Simulation summary

DFT-LDA predicts that a bismuth atom occupying an indium lattice site (Bi_In) (site 1 of 2) in In₃Te₄ (R3̄m) (on 1 of 12 sublattice sites) (remark: doubtful: it includes the strain energy of another functional's geometry) has a substitutional energy of 0.48 eV. DFT-LDA gives Nb substituting for Y in M'-YTaO4 (P2/c) (1 in 4) (remark: doubtful: it includes the strain energy of another functional's geometry) a substitutional energy of 5.78 eV. r2SCAN+SOC predicts that a lead atom occupying an aluminum lattice site (Pb_Al) (site 1 of 3) in Ag₄Al₃ (I4mm) (on 1 of 15 sublattice sites) (remark: doubtful) has a substitutional energy of 1.12 eV. HSE06 hybrid DFT gives a nickel atom occupying a copper lattice site (Ni_Cu) in WPt₆Cu (P4/mmm) (on 1 of 4 sublattice sites) (remark: doubtful: it includes the strain energy of another functional's geometry) a substitutional energy of -0.18 eV. DFT (PBEsol) gives an aluminum atom occupying an indium lattice site (Al_In) (next to 2 As and 2 P) in In₂Ga₅P₆As (P1) (on 1 of 4 sublattice sites) a substitutional energy of -0.77 eV. r2SCAN meta-GGA predicts that an iodine atom occupying a chlorine lattice site (I_Cl) in potassium hexachloromanganate(II) (Im3̄m) (on 1 of 18 sublattice sites) has a substitutional energy of 0.93 eV. r2SCAN+D3(BJ) predicts that Si substituting for As in β-As2Te3 (R-3m) (1 in 14) has a substitutional energy of 0.31 eV. r2SCAN+rVV10 predicts that a cadmium atom occupying a tin lattice site (Cd_Sn) (site 1 of 2) in Mn₂FeSn₃ (Cmmm) (on 1 of 18 sublattice sites) (remark: doubtful: it includes the strain energy of another functional's geometry) has a substitutional energy of 0.69 eV. DFT (PBEsol) predicts that an iron atom occupying a vanadium lattice site (Fe_V) in Fr₂VBr₆ (Fm3̄m) (on 1 of 4 sublattice sites) (remark: doubtful) has a substitutional energy of 2.43 eV. HSE06 hybrid DFT gives a magnesium atom occupying a scandium lattice site (Mg_Sc) (site 4 of 4) in Sc₄GaAl₃N₈ (Cm) (on 1 of 8 sublattice sites) (remark: doubtful: it includes the strain energy of another functional's geometry) a substitutional energy of 4.34 eV. r2SCAN meta-GGA gives Te substituting for I (3-fold site) in SrI2 (Pbca) (1 in 16) a substitutional energy of 2.16 eV. PET-OMat-S (machine-learned potential) gives a germanium atom occupying a silicon lattice site (Ge_Si) in SnSiO₄ (Cmmm) (on 1 of 4 sublattice sites) a substitutional energy of 2.53 eV. r2SCAN meta-GGA predicts that a phosphorus atom occupying a selenium lattice site (P_Se) (site 4 of 6) in Cu₃GaAl₂Se₆ (C2) (on 1 of 12 sublattice sites) has a substitutional energy of 1.09 eV. BEEF-vdW predicts that S substituting for Se (next to 1 In and 2 Sb) in Ba2InSbSe5 (P21) (1 in 20) (remark: doubtful: it includes the strain energy of another functional's geometry) has a substitutional energy of -0.19 eV. r2SCAN+D3(BJ)-ATM predicts that a carbon atom occupying a boron lattice site (C_B) in SrRh₂B₂ (Fddd) (on 1 of 12 sublattice sites) has a substitutional energy of 1.41 eV. TM gives a chromium atom occupying a hafnium lattice site (Cr_Hf) in hexagonal hafnium diboride (on 1 of 8 sublattice sites) (remark: doubtful) a substitutional energy of 3.15 eV. r2SCAN+D4 predicts that Zn on the B site in CuHg2BSe4 (I-4) (1 in 5) has a substitutional energy of -0.95 eV. PET-OMAD-S (machine-learned potential) gives Ga substituting for Zn in Ca2Cu4ZnGe3 (P-4m2) (1 in 4) a substitutional energy of -0.32 eV. r2SCAN meta-GGA predicts that a substitutional sodium impurity (Na_V) in vanadium (Im3̄m) (on 1 of 32 sublattice sites) has a substitutional energy of 4.05 eV. BEEF-vdW predicts that Li substituting for Ta in TaS2 (R-3m) (1 in 8) (remark: doubtful: it includes the strain energy of another functional's geometry) has a substitutional energy of 1.05 eV. SevenNet-0 (machine-learned potential) gives a gallium atom occupying a platinum lattice site (Ga_Pt) in CrPtPd₆ (P4/mmm) (on 1 of 4 sublattice sites) a substitutional energy of -1.87 eV. HSE06 hybrid DFT gives a bromine atom occupying a fluorine lattice site (Br_F) (site 1 of 5) in NaHf₂VF₁₁ (C2/m) (on 1 of 22 sublattice sites) a substitutional energy of 3.95 eV. HSE06 hybrid DFT predicts that Au substituting for Sb in SnSb2Te4 (R-3m) (1 in 8) (remark: doubtful: it includes the strain energy of another functional's geometry) has a substitutional energy of 0.92 eV. rev-vdW-DF2 gives an indium atom occupying a tin lattice site (In_Sn) in Ca₂Pt₂Sn (C2/m) (on 1 of 6 sublattice sites) (remark: doubtful: it includes the strain energy of another functional's geometry) a substitutional energy of 0.00 eV. TM predicts that a gallium atom occupying an aluminum lattice site (Ga_Al) in D03-ordered triiron aluminide (on 1 of 8 sublattice sites) (remark: doubtful: it includes the strain energy of another functional's geometry) has a substitutional energy of 0.09 eV. PET-MAD-S 1.6 (machine-learned potential) predicts that an aluminum atom occupying a cadmium lattice site (Al_Cd) in CuCd₂GaTe₄ (I4̄2m) (on 1 of 8 sublattice sites) has a substitutional energy of 0.22 eV. HSE06 hybrid DFT predicts that a hafnium atom occupying a zirconium lattice site (Hf_Zr) in Zr₂Pd₉Ga (P4/mmm) (on 1 of 4 sublattice sites) has a substitutional energy of -0.15 eV. r2SCAN meta-GGA predicts that As substituting for Ge (site 1 of 6) in Ge11Si (C2) (1 in 44) (remark: doubtful) has a substitutional energy of 0.47 eV. DFT (PBEsol) gives a hydrogen atom occupying a nitrogen lattice site (H_N) (site 6 of 6) in HfZr₄NbN₆ (P3m1) (on 1 of 18 sublattice sites) a substitutional energy of 1.89 eV. HSE06 hybrid DFT gives a chlorine atom occupying a nitrogen lattice site (Cl_N) (next to 3 Mo and 3 V) in V₃Mo₅N₈ (P3̄m1) (on 1 of 16 sublattice sites) a substitutional energy of 2.38 eV. HSE06 hybrid DFT gives an arsenic atom occupying an oxygen lattice site (As_O) (site 4 of 5) in Bi₂Se₃O₁₀ (C2/c) (on 1 of 20 sublattice sites) a substitutional energy of 3.90 eV. rMS-RPBEl gives Hg substituting for Cd in Rb2CaCdF6 (Fm-3m) (1 in 4) (remark: doubtful: it includes the strain energy of another functional's geometry) a substitutional energy of 2.49 eV.